Calculated properties

| compound | symmetry | system | theory | remark | result |
|---|---|---|---|---|---|
| bare CoSi2(111), ending in a Si-Co-Si trilayer | - | C atom (bonded to 2 H, C and Al, and to Co of the surface) of intact adsorbed AlEt3, coverage 0.91 per nm² | r2SCAN on r2SCAN+rVV10 geometries | at best metastable, as a reacted form is lower | ground-state q_Bader(C) -0.41 e; final-state partial charge on C from Bader analysis, including the charge of the core hole -1.18 e; ΔN_Bader of the adsorbate (core-hole state minus ground state, overestimates charge transfer) 0.61 |
| an O vacancy with added H near the interface of amorphous HfO2 on amorphous In2O3 | - | 0.6 Å into the amorphous In2O3 from interface 1 | TASK | one site in one model; one charge is only metastable; the glass itself may hold the carrier; the passivant doesn't stay bonded at the defect; includes a wider rearrangement of the stack; the same calculation in HSE06 missed its lab check | (+3/+2) charge transition level above the VBM of amorphous In2O3 2.44 eV |
| reaction of Ni(tmeda)Cl2* with Al(C2H5)2* to form Ni(tmeda)Cl* and Al(C2H5)2Cl* on Al/Ni-terminated NiAl(110) | - | tmeda: tetramethylethylenediamine | harmonic transition-state theory on rev-vdW-DF2 | this method missed its lab check on barriers; further bonds break past the saddle | log10 of the forward rate coefficient in s⁻¹ per surface site at 200 °C, for unit coverages of the reactants 9.7; log10 of the forward rate coefficient in s⁻¹ per surface site at 300 °C, for unit coverages of the reactants 10.1; log10 of the forward rate coefficient in s⁻¹ per surface site at 400 °C, for unit coverages of the reactants 10.4; base-10 logarithm of the per-site reverse rate constant in s⁻¹ at 300 °C and unit coverages 1.2 |
| tetragonal rutile SnO2 | - | N–vacancy defect pair (N_O–Va_O), charge +2, spin 1/2, about C2v symmetry, nucleus: O with 3 Sn at 2.04 to 2.11 Å, 2.85 Å from the atom with the most spin, mean of 4 alike | r2SCAN on HSE06 geometries | in a test radical the isotropic part was over 25% off the all-electron value | isotropic ¹⁷O hyperfine constant A_iso -2.01 MHz; ¹⁷O dipolar hyperfine coupling T (A∥ = a_iso + 2T) -3.97 MHz |
| Ta | #136 | interstitial Cu atom (Cu_i) | r2SCAN | not checked against measurements | impurity formation energy of Cu with μ_Cu = E_bulk(Cu) 2.45 eV |
| LaZn4 | #63 | r2SCAN-relaxed structure, c < a < b | r2SCAN with spin–orbit coupling + Boltzmann transport with a constant mean free path | the same calculation in r2SCAN missed its lab check | low-field ordinary Hall constant at 295 K for a field applied along the a direction (positive if hole-like) 1.07 ×10⁻¹⁰ m³/C; low-field Hall coefficient R0 for H ∥ b at T = 295 K -1.46 ×10⁻¹⁰ m³/C; RH (ordinary, B → 0, B ∥ c, T = 295 K, negative if electron-like) -2.38 ×10⁻¹⁰ m³/C; ordinary ⟨RH⟩ (295 K, B → 0, orientation average) -0.925 ×10⁻¹⁰ m³/C |
| gaseous GeEtCl2 | - | name: dichloro(ethyl)germanium | ωB97M-V//ωB97X-D3(BJ) | - | Ge 4p weight in the excess-electron MO of the relaxed anion 37 %; Ge 4s weight in the excess-electron MO of the relaxed anion 20 %; Cl 3p weight in the excess-electron MO of the relaxed anion 18 %; C 2p weight in the excess-electron MO of the relaxed anion 17 %; RMS radius of the excess-electron orbital in the relaxed anion 2.0 Å |
| amorphous Al2O3 surface bearing 7.2 OH groups per nm² | - | reaction O-H* + MoCp2H2 → O-MoH2(C5H5)* + CpH (MoCp2H2 = bis(cyclopentadienyl)dihydridomolybdenum) at a full inhibitor layer of aniline (bound by aniline + OH* → C6H6N* + H2O; 4.5 per nm²), surface cell area 1.11 nm² | rev-vdW-DF2//r2SCAN+rVV10 | not checked against measurements; from a constrained structure, not a true saddle; one patch of a glass that a learned potential made; the slab has a lower form | saddle-point energy relative to the isolated reactants 7.48 eV; activation energy from the adsorbed state 7.91 eV; ΔETS, inhibited minus uninhibited surface, each at its best site 6.83 eV |
| low-density a-InGaZnO4 model with ρ = 5.53 g·cm⁻³ | - | O atom (bonded to 2 Ga and 1 Zn; 3.79 Å from the defect) at an O vacancy (charge +2; the missing O was bonded to 1 In, 1 Ga and 1 Zn; nearest metals Zn at 2.4 Å, In at 2.5 Å, Ga at 2.7 Å, Zn at 3.0 Å and In at 3.2 Å) | r2SCAN | not checked against measurements; a learned potential made the glass; without the cell's charged background, about 0.2 eV higher per unit of positive charge; with the core hole its sign may differ | initial-state chemical shift of the O 1s binding energy from its mean in the defect-free film 0.14 eV; ΔEB(O 1s, initial state) with respect to the same site in the defect-free cell -0.08 eV |
| an adlayer of PhMe on Mo(110) | - | 1.75 nm² cell | RPBE//rev-vdW-DF2 | not checked against measurements | mean adsorption energy (per adsorbate, negative for favorable adsorption) at a surface density of 0.6 nm⁻² -0.88 eV; mean adsorption energy (per adsorbate, negative for favorable adsorption) at a surface density of 1.1 nm⁻² -0.82 eV; mean adsorption energy (per adsorbate, negative for favorable adsorption) at a surface density of 1.7 nm⁻² -0.71 eV; mean adsorption energy (per adsorbate, negative for favorable adsorption) at a surface density of 2.3 nm⁻² -0.48 eV |
| Fe⁻ + I channel of DEA to gaseous FeI | - | - | B2GP-PLYP-D3(BJ)//ωB97X-D3(BJ) | not checked against measurements; includes a large, rough spin-orbit shift; a ground state's spin is unsure | thermochemical onset at 0 K 2.05 eV |
| MgO | - | interstitial Ar atom (Ar_i) | G0W0 from r2SCAN + r2SCAN relaxation energies | the carriers may be the host's own; a lower state may be missing; the host's gap may be too narrow; the carriers probably lie mostly on the host's atoms; the guest may have taken a host atom's site; not converged with the cell's size; not checked against measurements | transition level ε(2+/0) measured from the VBM 4.08 eV |
| amorphous Si3N4 with surface densities of 4.3 NH2 and 4.3 NH per nm² | - | H2O adsorbed on a full inhibitor layer of methanesulfonic acid (bound by MeSO3H + NH2* → CH3SO3* + NH3; 3.4 per nm²), 10 Pa gas pressure, 1.16 nm² cell | transition-state theory on HSE06-D3(BJ)//r2SCAN+rVV10 | r2SCAN+rVV10 missed its lab check on layers' densities and losses; one patch of a glass that a learned potential made; the slab has a lower form | lg θeq for molecular adsorption at 250 °C, with no reactions considered -6.5 |
| aqueous hydrolysis of the silicon–nitrogen bond by H2O in silicon nitride modeled as the Si(OH)3-NHSi(OH)3 cluster | - | model with 3 extra explicit waters, reacting associatively in pure water | ωB97M-V/SMD//B3LYP-D4 | this method missed its lab check | reactant-complex free energy at 25 °C, referenced to the free reactants 5.4 kJ mol⁻¹; free energy of the Si–O bond-forming transition state TS1 relative to the isolated reactants at 25 °C 64.4 kJ mol⁻¹; G(first intermediate, adduct) − G(separated reactants) at 25 °C 61.2 kJ mol⁻¹; Gibbs energy ΔG at 25 °C of transition state 2 (2 hydrogen transfers) referenced to infinitely separated reactants 74.2 kJ mol⁻¹; ΔG(IM2) relative to isolated reactants (adduct, T = 25 °C) 18.7 kJ mol⁻¹; Gibbs free energy change from the isolated reactants to transition state 3 (silicon–nitrogen bond scission) at 25 °C 21.2 kJ mol⁻¹ |
| isolated Ru adatom at the A-type step (square microfacet) of Ru(0001), with every third edge site occupied by Zn | - | - | r2SCAN+rVV10 | the adatom is metastable, as it's lower once it enters or rearranges the surface; the slab's magnetism may be an artefact; the added element's arrangement is assumed | energy at the lower step edge relative to the terrace -1.147 eV |
| an antiparallel bilayer of SnS2 on ZrS2 in AbC CbA stacking | - | sites lettered from the bottom, anions in capitals, strained to a common lattice | LDA | not checked against measurements | ΔE vs. AbC AcB stacking 72.76 meV per unit cell; van der Waals gap (distance between facing atomic planes) 3.439 Å; potential step (top vacuum minus bottom vacuum) 139.5 mV |
| excess Na atom in non-crystalline LaAlO3 | - | net charge +1, Fermi energy at midgap, cell average over ground-state sites | DD-PBE0 on r2SCAN geometries | not checked against measurements; a learned potential made the glass | E_sol (ref. free Na atom) -2.15 eV |
| Mo/Cu(111) (single adatom, B step, triangular microfacet) | - | - | RPBE | the same calculation in r2SCAN+rVV10 missed its lab check on metal adatoms; the adatom is metastable, as it's lower once it enters or rearranges the surface | adsorption energy at the step foot, relative to the free atom (negative = bound) -2.737 eV |
| Si(100)-(2×1) with Cl-Si-Si-Cl surface dimers (one Cl per dimer atom) | - | reaction B2H6 → B2H5* + H* (opening one of the surface's Si-Si bonds), surface cell area 1.18 nm² | HSE06-D3(BJ)//r2SCAN+rVV10 | r2SCAN+rVV10 missed its lab check on barriers | activation energy from the adsorbed state 2.58 eV; saddle-point energy relative to the isolated reactants 2.38 eV |
| aqueous oxidation of the Si-Si bond of Si(OSiH3)(SiH3)(OH)-SiH3 (a cluster model of silicon with oxygen) by HO2⁻ | - | stepwise oxidation mechanism, 3 additional explicit waters, etchant concentration 1 mol/L | ωB97M-V/SMD//B3LYP-D4 | this method missed its lab check | ΔG‡ at 25 °C (maximum rise in G from the reactants or any prior minimum) 29.3 kJ mol⁻¹; common logarithm of the transition-state theory (TST) rate per bond per second in 1 molar etchant at 25 °C 7.7 |
| bare (001) surface of monoclinic ZrO2 | - | etch step HBr(g) → Br (on 2 Zr) + H (on 1 O) (HBr splitting its H-Br bond, starting over Zr and O), cell area 1.07 nm² | r2SCAN+rVV10 | the surface is metastable, as it has a lower form; charges from the smooth valence density | net charge of the gas-derived atoms from Bader analysis of the adsorbed product state -0.02 e |
| amorphous SiO2 with 2.1 OSiMe3 and 2.1 OH per nm² | - | F atom (bonded to Si of the surface) of reacted MoF6 (split into CH3F5Mo (with CH3 from the slab, with no bond to the surface) and F (on Si)), θ = 0.69 nm⁻² | HSE06 ΔSCF on r2SCAN+rVV10 geometries | its lab check passed, but had no case like this; one small patch, and a learned potential made the glass; the surface is metastable, as it has a lower form; other products may be lower | F 1s core ionization energy (relative to the vacuum level of the surface with no adsorbate, calibrated using one experimental peak) 691.54 eV |
| gaseous ZrH2Cl⁺ | - | singlet, cation of: chlorodihydridozirconium | ωB97X-D3(BJ) | - | zirconium–hydrogen distance (centre to ligand) 1.786 Å; distance between the zirconium and chlorine atoms 2.223 Å; bond angle ∠(Cl–Zr–H) 101 °; H-Zr-H bond angle 107 ° |
| single Y atom on freestanding single-vacancy (SV) graphene, one C atom removed | - | transition-state structure for through-plane migration across the sheet | r2SCAN+rVV10 | the spin state depends on the k-mesh | Hirshfeld spin moment of Y 0.06 μB; net spin moment 1 μB |